Simulation summary

the reaction RhF3* → RhF2* + F* on Al/Rh-terminated RhAl(110) by rev-vdW-DF2 (remark: this method missed its lab check) => forward barrier E$_{a}$,fwd, referenced to the adsorbed reactant 0.51 eV
Ga1 In1 O4 Zn1 [P2/m], osmium on the gallium site, ordered cation arrangement, net magnetization 2 μB (q = +3), 1 μB (q = +2) by HISS => mass-weighted atomic displacement between the relaxed +3 and +2 charge states 2.37 amu^½ Å, peak atomic displacement for the +3/+2 charge-state pair 0.18 Å
non-crystalline In$_{2}$O$_{3}$, O atom (bonded to 3 In; 2.57 Å from the defect) at an O vacancy (charge +2; the missing O was bonded to 4 In; nearest metals In at 2.1 Å, In at 2.2 Å, In at 2.3 Å, In at 2.7 Å and In at 3.5 Å) by HSE06 on r2SCAN geometries (remark: such values missed their lab check; a learned potential made the glass; the structure isn't a minimum in HSE06; includes a lasting rearrangement of the glass) => ¹⁷O quadrupole coupling constant (C_Q) 6.46 MHz
elementary step CH$_{3}$C(CH$_{3}$)NH* + * → CH$_{3}$C(CH$_{3}$)N* + H* on Al$_{3}$Ta(110) with Al termination by rev-vdW-DF2 (remark: a structure isn't fully relaxed; the program warned about an electronic state) => d(N–H) at the transition state for the bond being cleaved 1.14 Å, rigid-slab imaginary frequency at the first-order saddle point, given as a positive number 273 cm^-1, Q$_{ads}$^TS (Bader, net) -0.90 e, zero-point vibrational energy correction to the forward reaction barrier -0.20 eV
vacuum-separated Hf$_{0.5}$Zr$_{0.5}$O$_{2}$ (-111) slab containing 2 cation layers and constructed from the monoclinic structure (space group P21/c), alternating Hf and Zr planes, in-plane lattice parameters relaxed, as-cut areas used, clean surfaces by HSE06 on r2SCAN+rVV10 geometries (remark: not checked against measurements; the k-mesh can miss a band edge) => depth of the valence band maximum below the higher of the two surface vacuum levels 8.00 eV, ionisation potential referenced to the lower of the two faces' vacuum levels 7.86 eV, electron affinity E$_{ea}$ of the termination with the higher vacuum energy 2.27 eV, E$_{EA}$ on the low-vacuum-level side of the slab 2.13 eV, theoretical bandgap (counting any surface states) 5.73 eV
reaction Ir(acac)(CO)2* + O* → Ir(CO)2* + CH3C(O)2CHC(CH3)O* on Ir(211), acac: acetylacetonate by harmonic transition-state theory on RPBE//rev-vdW-DF2 (remark: the saddle is only one stage's, and another may be higher; DFT didn't follow the whole path; the saddle is mainly another motion than the bond's breaking) => log10(k$_{f}$/s⁻¹) at 200 °C, per site at unit coverages -14.7, log10(k$_{f}$/s⁻¹) at 300 °C, per site at unit coverages -10.2, log10(k$_{f}$/s⁻¹) at 400 °C, per site at unit coverages -7.0, lg(k$_{rev}$/s⁻¹) at 300 °C, site-normalised, unit coverages -5.1
polar orthorhombic (Pca21) Hf$_{0.5}$Zr$_{0.5}$O$_{2}$ with Ga on 6.25% of the cation sites and compensating vacancies on 1.56% of the O sites, film orientation (111), biaxial strain -1%, alloy model: one Hf$_{15}$Zr$_{15}$Ga$_{2}$O$_{63}$ SQS, domain state: single, tensor axes: 1 = long axis, 3 = P direction from the fluorite reference by r2SCAN+rVV10 (remark: not checked against measurements) => piezoelectric modulus e$_{33}$ -1.65 C m⁻², piezoelectric modulus e$_{31}$ -1.44 C m⁻², piezoelectric modulus e$_{32}$ -1.86 C m⁻², piezoelectric modulus e$_{15}$ -0.22 C m⁻², piezoelectric modulus e$_{24}$ 0.88 C m⁻²
F⁻-induced Ti–N scission under aqueous conditions in the TiF$_{3}$-NH$_{2}$ cluster model of an oxidized titanium nitride surface, 1 M etchant, 3 more waters treated explicitly, bond from the metal to the incoming group forms first by r2SCAN-D4/SMD//B3LYP-D4 (remark: this method missed its lab check; the metal has fewer neighbors than in many solids, so may react far more easily than its film; the metal may hold too few waters; ωB97M-V's barriers on metals are below measured ones) => Gibbs energy of activation at 25 °C taken as the largest increase from the reactants or any preceding minimum 38.7 kJ/mol, log10 of the per-bond transition state theory rate in s⁻¹ at 25 °C in 1 M etchant 6.0
elementary step SiCl$_{3}$OH* → SiCl$_{3}$* + OH* on the Ru/Si-terminated (110) surface of RuSi in the CsCl structure type by rev-vdW-DF2 (remark: this method missed its lab check; DFT didn't follow the whole path) => forward barrier E$_{a}$,fwd, referenced to the adsorbed reactant 0.74 eV, energy of the activated complex relative to the reactant in the gas phase 0.17 eV
Ge (Fd-3m) with As on 1.85% of the Ge sites (8.1×10²⁰ cm⁻³), periodic array of neutral dopants, at the undoped r2SCAN lattice, no spin-orbit coupling, conduction band edge taken at L by HSE06 on r2SCAN geometries (remark: not checked against measurements) => penetration of the Fermi level into the rigid conduction band of the undoped host filled with as many electrons 0.428 eV, Fermi-level DOS of the undoped crystal in the rigid-band approximation (RBA) at the same electron density n 5e+21 per eV per cm³
clean W(110), C atom (bonded to H, 2 C and Ru; one of 5 alike) of intact adsorbed RuCp2, surface concentration Γ = 0.88 nm⁻² by RPBE ΔSCF on r2SCAN+rVV10 geometries (remark: its lab check passed, but had no case like this; partly dissociated, with a bond stretched by over 18%) => C 1s binding energy (referenced to the Fermi level, calibrated to one measured line) 284.51 eV
CH$_{2}$C(O)CHC(CH)O adsorbed on the Co (0001) facet by rev-vdW-DF2 => q$_{Bader}$(ads) -1.70 e, adsorption-induced work function change at a coverage of one adsorbate per 0.85 nm² -0.51 eV, highest harmonic wavenumber of the adsorbate 3037 cm^-1
bare RuAl(110), surface Ru atom (bonded to H, 6 Al and 4 Ru; 0.1 Å above the adsorbate-free surface's top heavy atom; one of 2 alike) beside adsorbed atomic H, coverage 1.00 per nm² by RPBE ΔSCF on r2SCAN+rVV10 geometries (remark: its lab check passed, but had no case like this) => ΔE$_{B}$(Ru 3d5/2) relative to the substrate line -0.05 eV
gas-phase reaction PtMe2(cod) + NH3 → PtMe(NH2)(cod) + CH4, cod: 1,5-cyclooctadiene by transition-state theory on ωB97M(2)//PBE0-D3(BJ) (remark: not checked against measurements; the barrier from the reactants' complex may be much higher) => log10 of the pseudo-first-order rate constant in s⁻¹ at 100 Pa of co-reactant and 200 °C -15.4, log10 of the pseudo-first-order rate constant in s⁻¹ at 100 Pa of co-reactant and 300 °C -12.3, log10 of the pseudo-first-order rate constant in s⁻¹ at 100 Pa of co-reactant and 400 °C -10.1
rocksalt TiN, tin on the titanium site by RPBE (remark: not checked against measurements) => Ω$_{rel}$ 7.7 Å3, rate of change of formation energy with (001) in-plane biaxial tensile strain -195 meV/%, formation energy change per unit tensile strain under [100] uniaxial stress -79 meV/%
gaseous B(NH2), name: amidoboron by B2GP-PLYP-D3(BJ)//ωB97X-D3(BJ) => first vertical ionization energy 8.92 eV
gaseous Rh(EtCp)(cod), name: (1,5-cyclooctadiene)(ethylcyclopentadienyl)rhodium by ωB97M-V//ωB97X-D3(BJ) => cation relaxation energy (E$_{relaxed}$ − E$_{neutral}$ geometry) -0.54 eV
Nb + La system (two neutral atoms in free space), pair energy minus the sum of the isolated-atom energies, lowest state found by scalar-relativistic CCSD(T) (remark: not checked against measurements) => interatomic potential at 0.35 Å 8718.3 eV, interatomic potential at 0.4 Å 5998.6 eV, interatomic potential at 0.45 Å 4316.6 eV, interatomic potential at 0.5 Å 3198.2 eV, interatomic potential at 0.6 Å 1822.9 eV, interatomic potential at 0.7 Å 1053.1 eV
amorphous Si3N4 with 4.3 NH2 and 4.3 NH per nm², tetrakis(dimethylamido)hafnium adsorbed on a full inhibitor layer of hexafluoroacetylacetone (enol) (bound by Hhfac + NH2* → C5HO2F6* + NH3; 1.7 per nm²), 1.16 nm² cell by optB88-vdW//r2SCAN+rVV10 (remark: not checked against measurements; one patch of a glass that a learned potential made; the slab has a lower form) => molecular ΔE$_{ads}$ (negative for binding) -0.99 eV
dissociative electron capture by gaseous InCl(AsH$_{3}$) to give In(AsH$_{3}$)⁻ and atomic chlorine by B2GP-PLYP-D3(BJ)//ωB97X-D3(BJ) (remark: not checked against measurements) => 0 K thermochemical limit for the reaction 4.12 eV
InGaZnO4 (R3m) with W on 11.1% of the Zn sites (1.4×10²¹ cm⁻³), crystal with Ga and Zn in separate layers, periodic array of neutral dopants, at the undoped r2SCAN lattice, site symmetry m, no spin-orbit coupling by LAK on r2SCAN geometries (remark: not checked against measurements) => majority-spin VB edge shift (doped − undoped), lowest split level -0.215 eV, spectral weight, lowest split VBM level (majority spin) 61 %, doping-induced shift of the second-lowest level of the split valence band edge (majority spin) 4.612 eV, majority-spin spectral weight of the second-lowest level of the split valence band edge 12 %
the reaction CHCCHCHCCH* → CHCCHCHCC* + H* on Mo(111) by rev-vdW-DF2 (remark: not checked against measurements) => reaction energy relative to isolated adsorbed species, without coadsorbate interactions -0.26 eV
orthorhombic Pca2₁ Hf$_{0.5}$Zr$_{0.5}$O$_{2}$, (001) film, equibiaxial strain -1%, one SQS realization, cell contents Hf$_{16}$Zr$_{16}$O$_{64}$ by r2SCAN+rVV10 (remark: not checked against measurements) => a-axis lattice constant 5.198 Å, lattice constant b 4.989 Å, c 5.096 Å
aqueous conversion of [Cu(C4H5NO4)(H2O)3] (octahedral, doublet, ligand bound by 1 amine N and 2 carboxyl O) to [Cu(C4H5NO4)(H2O)2] (square pyramidal, doublet, ligand bound by 1 amine N and 2 carboxyl O), balanced by liquid water; ligand, in any protonation state: iminodiacetate by ωB97M-V/SMD//B3LYP-D4 with no outer waters (remark: not checked against measurements) => standard Gibbs energy change (ΔG°, 25 °C) -4.6 kJ/mol
V_S–V_S (adjacent, same plane) in free-standing 1T-ZrS$_{2}$ monolayer by rev-vdW-DF2 (remark: depends on the cell's size; not checked against measurements) => binding energy E$_{b}$ (neutral defects, > 0 is attractive) -0.18 eV
Si [Fd-3m], cleavage along a (100) plane doped with As at Si sites, 1 As per 4 primitive in-plane unit cells (planar density 1.69 × 10¹⁴ cm⁻²), electrically neutral cell, fracture plane between layers initially 1.36 Å apart by r2SCAN => unrelaxed separation energy at an opening displacement of 0.25 Å 0.248 J m⁻², unrelaxed separation energy at an opening displacement of 0.45 Å 0.733 J m⁻², unrelaxed separation energy at an opening displacement of 0.65 Å 1.353 J m⁻², unrelaxed separation energy at an opening displacement of 0.9 Å 2.095 J m⁻², unrelaxed separation energy at an opening displacement of 1.4 Å 3.137 J m⁻², unrelaxed separation energy at an opening displacement of 2.2 Å 3.893 J m⁻²
bare NiSi(010), in the setting Pnma, whose b is the shortest axis, F atom (in F3Si; bonded to Si; one of 3 alike) of reacted SiF4 (split into F3Si (on Si) and F (on Si)), coverage 0.89 per nm² by RPBE ΔSCF on r2SCAN+rVV10 geometries (remark: not checked against measurements; the thin slab distorts; the surface is metastable, as it has a lower form; other products may be lower) => F 1s CLS vs. Si-bonded F in gas-phase SiF$_{4}$ (WF of the adsorbate-free surface added) -3.83 eV
an O vacancy near the interface of amorphous Al2O3 on amorphous InGaZnO4, 0.2 Å into the amorphous InGaZnO4 from interface 1 by TASK (remark: one site in one model; a metastable level in HSE06; the same calculation in HSE06 missed its lab check) => thermodynamic charge-state transition energy (+1/0) measured from the valence band top of amorphous InGaZnO$_{4}$ 1.31 eV
elementary step CH$_{3}$C(CH$_{3}$)N* → CH$_{3}$C(CH$_{2}$)N* + H* at the Al/Ni-terminated (110) surface of NiAl by harmonic transition-state theory on r2SCAN+rVV10//rev-vdW-DF2 (remark: the same calculation in rev-vdW-DF2 missed its lab check on barriers) => log10 of the forward rate coefficient in s⁻¹ at 200 °C 3.1, log10 of the forward rate coefficient in s⁻¹ at 300 °C 4.9, log10 of the forward rate coefficient in s⁻¹ at 400 °C 6.2, lg(k$_{rev}$/s⁻¹) at 300 °C, site-normalised, unit coverages 6.5
Li + Ar system (two neutral atoms in free space), pair energy minus the sum of the isolated-atom energies, lowest state found by scalar-relativistic MP2 (remark: not checked against measurements) => interatomic potential at 3.25 Å 0.063 eV
reaction HfF$_{4}$(g) + SiH$_{4}$(g) → Hf(SiH$_{3}$)F$_{3}$(g) + HF(g) by ωB97X-D3(BJ) => d(Hf-F) for the reacting bond of reactant 1 1.90 Å, Hf–F Mayer bond order in the first reactant (reacting bond) 0.98, Hf partial charge in the first reactant (Hirshfeld scheme) 1.07 e, r(H-Si) for the reacting bond of reactant 2 1.48 Å, Mayer bond order of the reacting H-Si bond in the second reactant 0.96
alpha-quartz SiO$_{2}$ [P3$_{2}$21], sulfur on the oxygen site by HSE06 => highest stable charge state 1 e